We ran LDA on Cd₃S₂SnTe₂ in P4/mmm and found that its calculated band gap is 0.0 eV.

When H₆Na₂Pt in Fm3̄m (+3% isotropic strain within the (001) plane) is calculated with HSE06@PBE, the calculated band gap is 4.4 eV.